{"compound": "non-crystalline InGaZnO4 formed by cooling at 270 kelvin per picosecond", "system": "O atom (bonded to 1 In, 2 Ga and 1 Zn; 3.81 Å from the defect) at an O vacancy (charge +2; the missing O was bonded to 1 In and 2 Ga; nearest metals Ga at 2.1 Å, In at 2.2 Å, Ga at 2.4 Å, Zn at 3.0 Å and Ga at 3.0 Å)", "method": "LAK on r2SCAN geometries", "remark": "such values missed their lab check; a learned potential made the glass; includes a lasting rearrangement of the glass", "¹⁷O C_Q [MHz]": -1.82}